First-principles data

crystal  space group  system  theory  remark  result
amorphous Al2O3 with 7.2 OH per nm²  -  surface O atom (bonded to H and Al, and to Zn of the adsorbate; 0.2 Å below the adsorbate-free surface's top heavy atom) beside reacted ZnEt2 (split into C2H5Zn (on O) and C2H5 (on Al)), coverage 0.45 per nm²  r2SCAN on r2SCAN+rVV10 geometries  one small patch, and a learned potential made the glass; the surface is metastable, as it has a lower form; other products may be lower  Bader effective charge of oxygen in the ground state -1.44 e; net Bader charge of the core-ionized oxygen atom, core-hole charge included -1.00 e
the gas-phase dissociative electron attachment e⁻ + Ti(GeH3)Cl3 → TiCl3 + GeH3⁻  -  -  r2SCAN-D4//ωB97X-D3(BJ)  not checked against measurements  0 K thermochemical threshold energy 0.17 eV
gas-phase dissociative electron attachment e⁻ + BH2(OEt) → BH(OEt) + H⁻  -  -  CCSD(T)//ωB97X-D3(BJ)  not checked against measurements  0 K thermochemical threshold energy 3.71 eV
a-TiO2 (4.1 OH/nm²)  -  reaction O-H* + Ru(tmm)(CO)3 → O-Ru(CO)3(tmm·H)* (Ru(tmm)(CO)3 = tricarbonyl(trimethylenemethane)ruthenium) at a full inhibitor layer of 3-hexyne (bound by hexyne + H* → C6H11*; 2.7 per nm²), less one molecule per cell,, 1.46 nm² cell, gas at 10 Pa  transition-state theory on ωB97M-V//r2SCAN+rVV10  not checked against measurements; its electronic state is in doubt; one patch of a glass that a learned potential made; with estimated vibrations  activation energy for reaction out of the adsorbed state from the Arrhenius equation at 250 °C 1.32 eV; log10 of the first-order rate constant for reaction of the adsorbed species, in s⁻¹, at 250 °C -0.6; log10 of the reverse rate constant in s⁻¹ at 250 °C -0.6; log10 of the forward rate per site in s⁻¹ at 250 °C, ignoring the reverse reaction -7.5
Cu monomer on W(110) with a quarter of the first-layer atoms replaced by Ag  -  -  r2SCAN+rVV10  the added element's arrangement is assumed  minimum adatom–W distance in the ground-state adsorption geometry 2.55 angstrom; adatom z coordinate at its ground-state site, with the clean surface's topmost atom at z = 0 1.41 angstrom; Bader charge at the preferred adsorption site -0.22 e; magnitude of the adatom's Hirshfeld magnetic moment (spin only) at the lowest-energy site 0.00 μB
clean Ru(0001) surface  -  reaction RuCp2 → C10H9Ru* + H* (by C-H scission; RuCp2 = bis(cyclopentadienyl)ruthenium) at a full inhibitor layer of trimethoxy(propyl)silane (bound by Si(nPr)(OMe)3 → SiC6H15O3* + ½ H2; 1.9 per nm²), less one molecule per cell,, 1.57 nm² cell, gas at 10 Pa  transition-state theory on rev-vdW-DF2//r2SCAN+rVV10  not checked against measurements; from a constrained structure, not a true saddle; the top may be a constrained point on the way into the layer; with estimated vibrations  activation energy for reaction out of the adsorbed state from the Arrhenius equation at 250 °C 0.73 eV; log10 of the first-order rate constant for reaction of the adsorbed species, in s⁻¹, at 250 °C 5.0; log10 of the reverse rate constant in s⁻¹ at 250 °C -3.6; log10 of the reactive sticking coefficient at 250 °C -3.7
an isolated pair of neutral Ne and Ta atoms  -  lowest electronic state found, relative to the separate atoms  scalar-relativistic MP2  not checked against measurements  interaction energy ΔE_int at 0.25 Å 6975.1 eV; interaction energy ΔE_int at 0.3 Å 4486.7 eV; interaction energy ΔE_int at 0.35 Å 2970.4 eV; interaction energy ΔE_int at 0.4 Å 2044.6 eV; interaction energy ΔE_int at 0.45 Å 1454.3 eV; interaction energy ΔE_int at 0.5 Å 1056.6 eV
O-precovered Mo(110) (10.7 O per nm²) with adsorbed MoOI  -  1.12 nm² cell  RPBE//rev-vdW-DF2  the same calculation in rev-vdW-DF2 missed its lab check on clean surfaces; the layer rearranges into a higher form than its reference, and a lower one may exist; the layer has a lower arrangement that the search missed  adsorption energy (negative values indicate binding) -2.90 eV; E_ads − E_ads(clean surface), positive if weaker 2.01 eV
amorphous 5:1:3 indium-gallium-zinc oxide  -  O atom (bonded to 3 In and 1 Zn; 3.73 Å from the defect) at interstitial H (charge -1; as H on metal; nearest metals Zn at 1.7 Å, In at 1.7 Å, Zn at 2.5 Å, In at 3.1 Å and In at 3.3 Å)  HSE06 on r2SCAN geometries  such values missed their lab check; a learned potential made the glass; usually not the lowest form at this charge  ¹⁷O QCC (C_Q) 3.46 MHz
a-SiO2 (4.1 OH/nm²)  -  reaction O-H* + PH2(tBu) → O-PH(tBu)* + H2 (PH2(tBu) = (tert-butyl)phosphine), 1.45 nm² cell  r2SCAN+rVV10  this method missed its lab check on barriers; one patch of a glass that a learned potential made; the slab has a lower form  ΔE‡ (from the adsorbed state) 2.81 eV; saddle-point energy relative to the isolated reactants 1.96 eV
the reaction Rh(CH3)(CO)2* + H* → Rh(CO)2* + CH4* on Al/Rh-terminated RhAl(110)  -  -  RPBE//rev-vdW-DF2  this method puts whole depositions too far uphill  energy of reaction with all species adsorbed separately -0.88 eV
the gas-phase dissociative electron attachment e⁻ + TaCl(OEt) → Ta(OEt) + Cl⁻  -  -  PBE0-D3(BJ)//ωB97X-D3(BJ)  not checked against measurements; a ground state's spin is unsure  0 K thermochemical threshold energy 1.90 eV
vacancy-compensated Ba-doped Pca2₁ Hf0.5Zr0.5O2, Ba on 3.12% of cation sites and vacancies on 1.56% of O sites  -  (111) film at -1% biaxial strain, one quasi-random Zr16Hf15BaO63 cell, single domain, axis 1 the long one and 3 along the polarization as counted from fluorite  r2SCAN+rVV10  -  clamped-ion e33 0.60 C/m2; internal-strain term of e33 -2.37 C/m2; C33 at fixed internal atomic coordinates 433 GPa
reaction P(OH)2(g) + e⁻ → P(OH)(g) + OH⁺(g) + 2e⁻  -  -  r2SCAN-D4//ωB97X-D3(BJ)  not checked against measurements  0 K thermochemical threshold energy 16.97 eV
wurtzite AlN  P63mc  As on Al's site, charge -2, As relaxed off the site, no free-carrier scattering, averaged over directions  HSE06 (partly with r2SCAN force constants) + T-matrix and Boltzmann transport  the same calculation in r2SCAN missed its lab check on dopants that give free carriers; the defect's scattering is probably a little low; rough, as it's largely extrapolated to long waves; from a small supercell, whose images affect the defect strongly  lattice thermal conductivity at 300 K for a defect concentration of 1 × 10²¹ cm⁻³ 27.5 W/mK
bare Cu(111)  -  reaction Ru(EtCp)2 → C14H17Ru* + H* (by C-H scission; Ru(EtCp)2 = bis(ethylcyclopentadienyl)ruthenium) at a full inhibitor layer of hexafluoroacetylacetone (enol) (bound by Hhfac → C5HO2F6* + ½ H2; 2.7 per nm²), 1.48 nm² cell  r2SCAN+rVV10  the inhibitors move aside, over an unknown barrier  Bader partial charge on the reacting Cu atom in the transition-state structure 0.15 e; Bader partial charge on the reacting C atom in the transition-state structure -0.17 e; Bader partial charge on the reacting H atom in the transition-state structure -0.10 e